First-principles data

When BaAl2 (space group Imma) is calculated with r2SCAN, the elastic stiffness constant C44 is 38.5 GPa, the elastic stiffness constant C55 is 44.8 GPa and the elastic stiffness constant C66 is 38.3 GPa.